Calculated properties

We ran G0W0@r2SCAN (with r2SCAN's spin-orbit coupling added) on gallium antimonide and found that its calculated minimum direct band gap (G0W0+SOC) is 0.70 eV and its calculated E_g,dir − E_g (G0W0+SOC) is 0.00 eV.
We ran G0W0@r2SCAN (with r2SCAN's spin-orbit coupling added) on RbInP [C2/m] and found that its calculated minimum direct band gap (G0W0+SOC) is 1.70 eV and its calculated E_g,dir − E_g (G0W0+SOC) is 0.35 eV.
When ZrCoBi [F-43m] is calculated with G0W0@r2SCAN (with r2SCAN's spin-orbit coupling added), the calculated minimum direct band gap (G0W0+SOC) is 1.63 eV and the calculated E_g,dir − E_g (G0W0+SOC) is 0.55 eV.
We ran G0W0@r2SCAN (with r2SCAN's spin-orbit coupling added) on SnGe3O8 [Immm] and found that its calculated minimum direct band gap (G0W0+SOC) is 3.88 eV and its calculated E_g,dir − E_g (G0W0+SOC) is 0.00 eV.
We ran G0W0@r2SCAN (with r2SCAN's spin-orbit coupling added) on PbHf3O8 [P-4m2] and found that its calculated minimum direct band gap (G0W0+SOC) is 3.86 eV and its calculated E_g,dir − E_g (G0W0+SOC) is 0.39 eV.
When Sb2Si2O7 [Fdd2] is calculated with G0W0@r2SCAN (with r2SCAN's spin-orbit coupling added), the calculated minimum direct band gap (G0W0+SOC) is 7.06 eV and the calculated E_g,dir − E_g (G0W0+SOC) is 0.22 eV.
When Sr2OBr2 [Ibam] is calculated with G0W0@r2SCAN (with r2SCAN's spin-orbit coupling added), the calculated minimum direct band gap (G0W0+SOC) is 5.53 eV and the calculated E_g,dir − E_g (G0W0+SOC) is 0.03 eV.
We ran G0W0@r2SCAN (with r2SCAN's spin-orbit coupling added) on 2H-MoS2 [P63/mmc] and found that its calculated minimum direct band gap (G0W0+SOC) is 2.01 eV and its calculated E_g,dir − E_g (G0W0+SOC) is 0.60 eV.